## NOV (I4₁md)
DFT-HSE06 results
mean electron mass: 0.49 electron masses

## Ag2HgGeTe4 (I-42m)
PET-OMat-S (machine-learned potential) results
energy of formation: -0.12 eV per atom

## Ge₃O₄ (Pbam)
DFT-r2SCAN results
calculated smallest direct gap: 1.912 eV

## Ba₃Bi₂Ca₃H₃Sb (R32), at p = 2 GPa
DFT-HSE06 results
change in volume: -5.522 %

## Cl₆In₂Zr (P3̄m1)
r²SCAN+rVV10 results
lowest optical phonon at the zone centre (negative if imaginary): -33.28 cm⁻¹

## Al₂H₂Sr (P3̄m1), lattice fixed to that of SrGa₂H₂
HSEsol results
calculated band gap: 0.00 eV

## AlCuI₄ (I4̄)
DFT-r2SCAN results
mean electron mass: 0.43 electron masses

## La₃Tl₂Zn (P3̄m1)
DFT-r2SCAN results
volume: 30.1 Å³ per atom

## Sc3CoIn2 (P4/mmm), +1.2% biaxial strain in the (110) plane
DFT-PBEsol results
remark: doubtful
spin polarisation near the Fermi level: -3.17 %

## Al₂BGaP₄ (Pmm2)
PBEsol+D3(BJ) results
volume: 17.6 Å³ per atom

## CaCu₂In (Fm3̄m)
DFT-PBEsol results
lowest optical phonon at the zone centre (negative if imaginary): 74.89 cm⁻¹

## LaNaOS (P4/nmm)
optB88-vdW results
energy of formation: -2.69 eV per atom